Ta$_{5}$WMn$_{4}$ in P4/mmm, No. 123, at 3 GPa by HISS => density of states within about 0.2 eV of the Fermi level 0.286 states/eV per atom
hcp palladium in P6$_{3}$/mmc, No. 194 by GGA-PBEsol => density of states within about 0.2 eV of the Fermi level 2.427 states/eV per atom, mean Fermi velocity 2.492 10⁵ m/s
U$_{2}$PdC$_{2}$ in I4/mmm, No. 139 by LDA => density of states within about 0.2 eV of the Fermi level 1.981 states/eV per atom, spin polarisation near the Fermi level 62.06 %, largest spin moment on one atom 0.825 μB
Ti6In2N in P-3m1 by r2SCAN+SOC (remark: doubtful: the average over energy may be far from the value at the Fermi level itself, and can even change the other way) => density of states within about 0.2 eV of the Fermi level 1.080 states/eV per atom
CrFe2ZnN in P4/mmm by AM05 => density of states within about 0.2 eV of the Fermi level 1.027 states/eV per atom, spin polarisation near the Fermi level 2.71 %, largest spin moment on one atom 1.147 μB
CrAl$_{3}$ in I4/mmm, No. 139, -2% uniaxial deformation along [001] by r²SCAN (remark: not the ground state) => density of states within about 0.2 eV of the Fermi level 0.315 states/eV per atom, spin polarisation near the Fermi level -17.62 %, largest spin moment on one atom 2.823 μB
zirconium monotelluride in P-6m2, No. 187, +1.2% uniaxial deformation along [11-20] by r2SCAN-L => density of states within about 0.2 eV of the Fermi level 0.164 states/eV per atom, mean Fermi velocity 2.597 10⁵ m/s, energy relative to the unstrained cell 0.884 meV/atom, uniaxial stress, positive in tension 1.070 GPa
Y$_{2}$Cu$_{2}$In in P4/mbm, No. 127, +2.4% strain along the [110] axis, no transverse cell relaxation by optB88-vdW => density of states within about 0.2 eV of the Fermi level 0.807 states/eV per atom
AsTe in Fm-3m, No. 225, shear strain of +1.2% between the [001] and [110] directions by LDA => density of states within about 0.2 eV of the Fermi level 0.495 states/eV per atom, mean Fermi velocity 15.76 10⁵ m/s
platinum monosilicide in C2/m, No. 12 by HSE06 => density of states within about 0.2 eV of the Fermi level 0.203 states/eV per atom
D022 tantalum trialuminide in I4/mmm, No. 139 by TPSS => density of states within about 0.2 eV of the Fermi level 0.168 states/eV per atom, mean Fermi velocity 3.280 10⁵ m/s
titanium triselenide in Cmcm, No. 63 by vdW-DF2 => density of states within about 0.2 eV of the Fermi level 0.086 states/eV per atom